{"compound": "orthorhombic BaAl₃", "space_group": "#63", "system": "(131) face", "method": "DFT-r2SCAN", "WF [eV]": 3.5}
{"compound": "tetragonal ordered Hg₀.₇₅Zn₀.₂₅S", "space_group": "#121", "system": "temperature: 300", "method": "Boltzmann equation in r2SCAN+rVV10", "κ_l,avg (300 K, phonon BTE, r2SCAN) [W m⁻¹ K⁻¹]": 0.46, "lattice thermal conductivity along the least conductive direction at 300 K (BTE, r2SCAN) [W m⁻¹ K⁻¹]": 0.40, "highest-to-lowest directional ratio of lattice thermal conductivity κ_l at 300 K obtained by solving the BTE with r2SCAN force constants": 1.21, "mean ratio of phonon line width to phonon frequency at 300 K (DFT-BTE, r2SCAN) [%]": 7.40, "r2SCAN BTE coherent share of κ_lat at 300 K [%]": 33.91}
{"compound": "Ta3NbN6", "space_group": "P63/mcm", "method": "r2SCAN+rVV10", "density ρ [g/cc]": 9.97, "energy relative to the most stable decomposition products [meV/atom]": 299, "atomization energy per atom [eV/atom]": 7.09, "density of states at the Fermi energy [per eV per atom]": 0.35}
{"compound": "tetragonal AgGaSi₂As₂P₂", "space_group": "#81", "method": "DFT-r2SCAN", "calculated E_g [eV]": 0.9}
{"compound": "trigonal ordered ZnZr₀.₅Ti₀.₅N₂", "space_group": "#156", "system": "gap: HSE06, wavelength: 248, period: 100, width: 30, height: 150", "method": "PBEsol with the gap of HSE06, with independent particles", "n (film, λ = 248 nm)": 2.71, "optical constant k of the film at 248 nm": 1.80}
{"compound": "tetragonal BeWO₄ (beryllium tungstate)", "space_group": "#141", "method": "r2SCAN+U", "net spin moment [μ_B/atom]": 0.0}
{"compound": "monoclinic CaHfZrN₃", "space_group": "#12", "method": "DFT-PBEsol", "density ρ [g/cc]": 7.94, "energy relative to the most stable decomposition products [meV/atom]": 11, "density of states at the Fermi energy [per eV per atom]": 0.20}
{"compound": "Cs2Ir2AlAs2Se2", "space_group": "P-4m2", "method": "DFT-r2SCAN", "compression modulus [GPa]": 48}
{"compound": "monoclinic AlVO₄ (aluminum vanadate)", "space_group": "#12", "method": "r2SCAN+U", "high-frequency relative permittivity": 4.71, "lowest optical phonon frequency [cm^-1]": 137, "maximum zone-center phonon frequency with LO-TO splitting [cm^-1]": 1077, "maximum principal refractive index n_max": 2.31, "largest principal Born effective charge of V [e]": 7.18}
{"compound": "monoclinic ZnV₄O₁₁", "space_group": "#12", "method": "DFT-r2SCAN", "density ρ [g/cc]": 3.54, "atomization energy per atom [eV/atom]": 5.59}
{"compound": "orthorhombic CaLuB₃O₇", "space_group": "#35", "method": "DFT-r2SCAN", "E_form [eV/atom]": -3.1}
{"compound": "tetragonal Co₄RhIr", "space_group": "#123", "method": "DFT-r2SCAN", "average volume per atom [A^3/atom]": 12}